LuO<sub>6</sub>ScY<sub>2</sub> [P-6m2] by MACE-MPA-0 (machine-learned potential) -> energy of formation -3.70 eV per atom
ordered Ta<sub>0.5</sub>Nb<sub>0.5</sub>Mo [P4/mmm], W<sub>Mo</sub> center, 12.5% W by GGA-PBEsol -> density of states within about 0.4 eV of the Fermi level 0.718 states/eV per atom
Cr<sub>5</sub>RbS<sub>8</sub> [C2/m] by GGA-PBEsol -> energy of formation -0.81 eV per atom
AgCu<sub>2</sub>PS<sub>4</sub> [Pmn2<sub>1</sub>], Pd<sub>Cu</sub> center, 12.5% Pd by HSE (remark: doubtful: the cells may differ in a second way, such as a distortion that only some of them made, so their differences needn't come from the stated change) -> calculated gap between filled and empty levels 1.138 eV
ordered Hf<sub>0.75</sub>Zr<sub>0.25</sub>N [P-6m2], neutral V<sub>Hf</sub> center (site 2 of 2), 32-atom cell by r²SCAN -> mean outward shift of the defect site's first shell of neighbours 0.103 Å, largest shift of a host atom 0.103 Å
Sc2Se3 [C2/c], neutral Se vacancy (site 2 of 2), 30-atom cell by HSE (remark: doubtful: the moment doesn't fit the electron count, so bands are partly filled on this k-mesh) -> calculated widest gap near the Fermi level 0.946 eV, calculated gap between filled and empty levels 0.000 eV, net spin moment of the cell 1.25 μB, largest spin moment on one atom 0.134 μB [experimental value: undoped Sc2Se3 (Fddd): band gap = 2.13 eV]
S<sub>2</sub>SeSn<sub>6</sub>Te<sub>3</sub>(010) surface [C2/m], 12.9 Å film by HISS -> calculated smallest direct gap 1.242 eV
BiInN<sub>2</sub>Ti<sub>4</sub> [P-6m2] by PET-OMAD-S (machine-learned potential) -> shear modulus (Hill average) 62.62 GPa, Young's modulus (Hill average) 161.9 GPa, elastic constant C11 222.7 GPa, elastic constant C12 81.30 GPa, elastic constant C13 90.08 GPa, elastic constant C33 202.4 GPa
BeCdSe2 [Pna21], Bi substituting for Se (site 1 of 2), 1 in 16 by PET-OMat-S (machine-learned potential) -> substitution energy 2.94 eV
MgSe<sub>4</sub>TeZn<sub>4</sub>(010) surface [Imm2], 8.2 Å film by HSE -> electron affinity 3.42 eV
AsFe<sub>2</sub>Ni(100) surface [I4/mmm], 5.2 Å film by r²SCAN -> surface energy 1.69 J/m²
IrMnSiZr [F-43m] by GGA-PBEsol (remark: doubtful) -> mean electron mass 1.12 electron masses
Bi<sub>5</sub>Ca<sub>8</sub>S [I-4], neutral V<sub>Ca</sub> center (9-fold site), 28-atom cell by TM -> density of states within about 0.4 eV of the Fermi level 0.116 states/eV per atom
ordered Ba<sub>0.5</sub>Ca<sub>0.5</sub>As [P-6m2] by HSE -> calculated widest gap near the Fermi level 0.554 eV, calculated gap between filled and empty levels 0.554 eV
S<sub>4</sub>SiSn<sub>3</sub>Te<sub>4</sub> [P1] by LDA (remark: doubtful: it includes the strain energy of another functional's geometry) -> energy of mixing from SiSTe and SnSTe in the P21/c structure -1.757 meV/atom
Ta3Al2C [P4132], Be substituting for Al, 1 in 8 by r²SCAN -> substitution energy 0.52 eV